Simulation summary

| crystal | space group | functional | calculated electronic band gap [eV] |
|---|---|---|---|
| Cu2Eu2GeSi | P-6m2 | mBEEF | 0.00 |